crystal	symmetry	functional	resistivity times mean free path along worst axis [×10⁻¹⁶ Ω m²]
VNi2B4	Immm	r²SCAN	26.0